HISS predicts that the Sn–S complex (Sn_{Si}–S_{Si}) in silicon (total spin moment of 1 μB in the +1 charge state and 0 μB in the 0 charge state) has a mass-weighted structural difference ΔQ = (Σ mi ΔR_i²)^½ between charge states +1 and 0 of 0.35 amu^½ Å and a largest atomic displacement between the +1 and 0 charge states of 0.02 Å.

DD-r2SCAN gives As replacing Si (As_{Si}) in low quartz (silica) (total spin moment of 1 μB in the 0 charge state and 0 μB in the -1 charge state) (remark: one charge is never the lowest (negative U)) a mass-weighted structural difference ΔQ = (Σ mi ΔR_i²)^½ between charge states 0 and -1 of 3.17 amu^½ Å and a largest atomic displacement between the 0 and -1 charge states of 0.24 Å.

r2SCAN predicts that Ga replacing Hf (Ga_{Hf}) in HZO [Pc] (total spin moment of 0 μB in the -1 charge state and 1 μB in the -2 charge state) (remark: one charge is never the lowest (negative U); one charge would lose its carrier to a band) has a mass-weighted structural difference ΔQ = (Σ mi ΔR_i²)^½ between charge states -1 and -2 of 3.16 amu^½ Å and a largest atomic displacement between the -1 and -2 charge states of 0.45 Å.

DD-r2SCAN gives S replacing C (S_{C}) in 4H-silicon carbide (at the h site of C, total magnetic moment 0 μ_B for q = +2 and 1 μ_B for q = +1) a mass-weighted structural difference ΔQ = (Σ mi ΔR_i²)^½ between charge states +2 and +1 of 1.38 amu^½ Å and a largest atomic displacement between the +2 and +1 charge states of 0.22 Å.

DD-r2SCAN gives interstitial Au in monoclinic HfO2 [P21/c] (net spin 1 μB at charge +2 and 0 μB at charge +1) (remark: one charge is never the lowest (negative U)) a mass-weighted structural difference ΔQ = (Σ mi ΔR_i²)^½ between charge states +2 and +1 of 13.61 amu^½ Å and a largest atomic displacement between the +2 and +1 charge states of 0.90 Å.

HSE06 gives an O vacancy close to the o-Hf0.5Zr0.5O2(100)/a-SiO2 heterointerface (1.9 Å from interface 1 in a-SiO2, coordinated by 2 Si) (remark: one site in one model; the defect moves or rebonds away from this site; a nearby site is lower; a lower state of another sort isn't counted; not converged with the cell's size; this method missed its lab check; includes rebonding) a mass-weighted atomic displacement on charge capture or emission, ΔQ (+2/0) of 28.3 amu^½ Å.

HSE06 predicts that V_O near the Al2O3/4H-SiC(0001) interface (4.8 Å into amorphous Al2O3 from interface 1 (Si face, (0001), of 4H-SiC), site bonded to 4 Al) (remark: one site in one model; a lower structure may be missing; this method missed its lab check; includes rebonding) has a mass-weighted atomic displacement on charge capture or emission, ΔQ (+2/0) of 9.4 amu^½ Å.

r2SCAN gives Ru on Zr's site in monoclinic ZrO2 [P21/c] (net spin 2 μB at charge +2 and 3 μB at charge +1) (remark: the spin is unsure) a mass-weighted structural difference ΔQ = (Σ mi ΔR_i²)^½ between charge states +2 and +1 of 3.68 amu^½ Å and a largest atomic displacement between the +2 and +1 charge states of 0.42 Å.

HISS gives an interstitial Pt atom (Pt_{i}) in beta-silicon nitride (total spin moment of 0 μB in the 0 charge state and 1 μB in the -1 charge state) (remark: one charge is never the lowest (negative U)) a mass-weighted structural difference ΔQ = (Σ mi ΔR_i²)^½ between charge states 0 and -1 of 1.70 amu^½ Å and a largest atomic displacement between the 0 and -1 charge states of 0.17 Å.

HISS predicts that the vacancy–C complex (V_{Si}–C_{Si}) in zinc-blende SiGe (atomically ordered alloy, net magnetization 0 μB/cell (q = 0), 1 μB/cell (q = -1)) (remark: the same atoms are lower as another defect; the spin is unsure) has a mass-weighted structural difference ΔQ = (Σ mi ΔR_i²)^½ between charge states 0 and -1 of 2.54 amu^½ Å and a largest atomic displacement between the 0 and -1 charge states of 0.23 Å.

HSE06 gives interstitial O near the interface of amorphous HfO2 on amorphous InGaZnO4 (3.9 Å into the amorphous HfO2 from interface 1, bonded to 3 Hf + 1 O at charge +2, bonded to 3 Hf at charge -2) (remark: one site in one model; not converged with the cell's size; this method missed its lab check; includes rebonding) a mass-weighted atomic displacement on charge capture or emission, ΔQ (+2/+1) of 11.7 amu^½ Å.

HISS predicts that a N antisite on the Al site (N_{Al}) in aluminum nitride (total spin moment of 1 μB in the +1 charge state and 0 μB in the 0 charge state) has a mass-weighted structural difference ΔQ = (Σ mi ΔR_i²)^½ between charge states +1 and 0 of 1.80 amu^½ Å and a largest atomic displacement between the +1 and 0 charge states of 0.40 Å.

r2SCAN gives the vacancy–Sn complex (V_{O}–Sn_{Ga}) in IGZO [P2/m] (cation-ordered structure, O site coordinated by 1 Ga + 3 In, average distance 2.15 Å, total magnetic moment 0 μB for q = +3 and 1 μB for q = +2, metastable configuration for q = +2) (remark: one charge is never the lowest (negative U); the pair isn't bound at some charges) a mass-weighted structural difference ΔQ = (Σ mi ΔR_i²)^½ between charge states +3 and +2 of 7.16 amu^½ Å and a largest atomic displacement between the +3 and +2 charge states of 0.71 Å.

HISS gives Cu replacing Ga (Cu_{Ga}) in gallium nitride (total spin moment of 1 μB in the -1 charge state and 0 μB in the -2 charge state) a mass-weighted structural difference ΔQ = (Σ mi ΔR_i²)^½ between charge states -1 and -2 of 1.00 amu^½ Å and a largest atomic displacement between the -1 and -2 charge states of 0.14 Å.

DD-r2SCAN gives a vacancy of O in Si2N2O [Cmc21] (net spin 0 μB at charge 0 and 1 μB at charge -1) a mass-weighted structural difference ΔQ = (Σ mi ΔR_i²)^½ between charge states 0 and -1 of 1.59 amu^½ Å and a largest atomic displacement between the 0 and -1 charge states of 0.19 Å.

HSE06 gives H_i near the HfO2/SiO2/Si0.75Ge0.25(001) interface (Si0.75Ge0.25 strained to Si) (1.6 Å into the amorphous SiO2 from interface 1, the upper (001) face of Si0.75Ge0.25 against SiO2, bonded to 1 O at charge +1, bonded to 1 Si at charge -1) (remark: one site in one model; one charge is only metastable; a lower state of another sort isn't counted; this method missed its lab check; includes rebonding) a mass-weighted atomic displacement on charge capture or emission, ΔQ (0/-1) of 17.8 amu^½ Å.

DD-r2SCAN predicts that Ga replacing P (Ga_{P}) in indium phosphide (total spin moment of 1 μB in the -1 charge state and 0 μB in the -2 charge state) has a mass-weighted structural difference ΔQ = (Σ mi ΔR_i²)^½ between charge states -1 and -2 of 3.04 amu^½ Å and a largest atomic displacement between the -1 and -2 charge states of 0.12 Å.

DD-r2SCAN predicts that N replacing O (N_{O}) in zinc oxide (total spin moment of 1 μB in the 0 charge state and 0 μB in the -1 charge state) (remark: this level is far from its measurements) has a mass-weighted structural difference ΔQ = (Σ mi ΔR_i²)^½ between charge states 0 and -1 of 2.23 amu^½ Å and a largest atomic displacement between the 0 and -1 charge states of 0.16 Å.

r2SCAN gives a Hf monovacancy (V_{Hf}) in hafnium silicate [I41/amd] (total spin moment of 0 μB in the 0 charge state and 1 μB in the -1 charge state) (remark: one charge is never the lowest (negative U)) a mass-weighted structural difference ΔQ = (Σ mi ΔR_i²)^½ between charge states 0 and -1 of 5.89 amu^½ Å and a largest atomic displacement between the 0 and -1 charge states of 0.87 Å.

HSE06 gives C replacing O (C_{O}) in monoclinic gallium(III) oxide (O site with 3 Ga ligands, mean bond length 1.87 Å, net spin moment 1 μB when the charge is +1 and 0 μB when it is 0) (remark: one charge is never the lowest (negative U)) a mass-weighted structural difference ΔQ = (Σ mi ΔR_i²)^½ between charge states +1 and 0 of 2.41 amu^½ Å and a largest atomic displacement between the +1 and 0 charge states of 0.19 Å.